Computed values

DFT-PBEsol run on wurtzite SiC, +0.75% isotropic strain within the (0001) plane finished: energy relative to the unstrained structure = 1.783 meV atom⁻¹, mean biaxial stress (tension positive) = 4.379 GPa
DFT-PBEsol run on RuNiCuAl3 (P3m1) finished: ρλ along the c-axis = 9.672 10⁻¹⁶ Ω m²
DFT (r2SCAN) run on NbSi (Cmmm) finished: density = 6.408 g/cm³, avg. NN distance r_NN = 2.590 angstrom, lattice constant a = 3.559 angstrom, b = 4.681 angstrom, length of lattice vector c = 3.765 angstrom, average distance from the Nb site to its 12 nearest neighbors = 2.845 angstrom
DFT-PBE run on LaLuAl2O6 (I-42m), +1.5% biaxial strain in the (001) plane finished: conduction-band effective mass = 0.79 m_0
DFT-PBE run on Zn2VGe (P4/mmm) finished: atomic volume = 14.5 A^3/atom
vdW-DF-cx run on FeSi-type MnSi, -1% isotropic strain within the (001) plane finished: magnetic moment per atom = 0.47 Bohr magnetons per atom; vs observed: unstrained MnSi (P213): saturation moment per atom 0.2 μB (magnetization measurement)
CHGNet 0.3.0 (machine-learned potential) run on Cu3Au-type Ir3Ta (remark: without LO-TO splitting) finished: ω_max(Γ) = 102 cm⁻¹
DFT (LDA) run on AlPbGeH (P3m1) finished: electronic density of states near the Fermi level (within about 0.2 eV) = 0.127 states/eV per atom
HSE06@PBE run on ordered GaSe0.5S0.5 (R3m), pressurized to 6 GPa finished: computed E_g (direct) = 2.045 eV
DFT (LDA) run on Sb2Se2Te (R-3m) finished: Hill shear modulus = 29.86 GPa, E_VRH = 74.11 GPa, single-crystal elastic constant C11 = 96.12 GPa, single-crystal elastic constant C12 = 28.24 GPa, single-crystal elastic constant C13 = 32.02 GPa, single-crystal elastic constant C33 = 60.74 GPa
rev-vdW-DF2 run on Pd2TeSe3 (Pc), -3% biaxial strain in the (001) plane finished: lattice constant a = 6.181 angstrom, b = 6.125 angstrom, length of lattice vector c = 6.773 angstrom, density = 7.478 g/cm³, avg. NN distance r_NN = 2.528 angstrom, minimum distance from Te to its nearest neighbors = 2.638 angstrom
DFT-PBE run on ordered Hf0.5Ti0.5O2 (P-4m2) finished: lowest optical phonon frequency at Γ (imaginary shown as negative) = -133.6 cm⁻¹
PBE0@PBE run on Sn3ZrS8, ultrathin sheet, in-plane uniaxial ε = -1.5%, ⊥ shortest lattice translation finished: EA = 5.20 eV
DFT-PBEsol run on Ge5C7 (Pmm2) finished: electronic density of states near the Fermi level (within about 0.4 eV) = 0.165 states/eV per atom
GFN1-xTB (tight binding) run on ReMo2WS8 (Pmm2) (remark: doubtful: it relaxed to a cell whose proportions differ from the given one's by over 8%) finished: electronic density of states near the Fermi level (within about 0.4 eV) = 0.215 states/eV per atom, Hill shear modulus = 23.00 GPa, E_VRH = 60.41 GPa
PBE+D3(BJ) run on ReMo3S8 (P-6m2), pressurized to 0.5 GPa finished: atomic volume = 17.0 A^3/atom
DFT-PBEsol run on SnCaO3 (Pm-3m), at the lattice parameters of CaTiO3 finished: conduction-band effective mass = 0.30 m_0
PET-OMAD-S (machine-learned potential) run on In3Al2N5 (R3m) finished: E_f = -0.50 eV/atom
DFT-PBE run on Ni2Pt2MoTi (C2/m), +1% isotropic strain within the (001) plane finished: lattice constant a = 8.877 angstrom, b = 2.788 angstrom, length of lattice vector c = 7.501 angstrom, density = 12.70 g/cm³, avg. NN distance r_NN = 2.638 angstrom, minimum distance from Ti to its nearest neighbors = 2.704 angstrom
DFT-PBE run on Al5Ni2 (P6_3/mmc) finished: computed bandgap = 0.00 eV
DFT-PBE run on CrAsO4 (I-4), at the lattice parameters of AlAsO4 (remark: doubtful) finished: avg. NN distance r_NN = 1.743 angstrom
DFT-PBEsol run on GeBi2SeTe3, ultrathin sheet (remark: doubtful) finished: ionization potential = 4.52 eV
DFT-PBE run on NiNa2O6 (R-3) finished: electronic density of states near the Fermi level (within about 0.2 eV) = 0.444 states/eV per atom, spin polarisation near the Fermi level = -19.77 %
vdW-DF run on Sc2AuZnGe2 (Pmm2) finished: electronic density of states near the Fermi level (within about 0.2 eV) = 0.528 states/eV per atom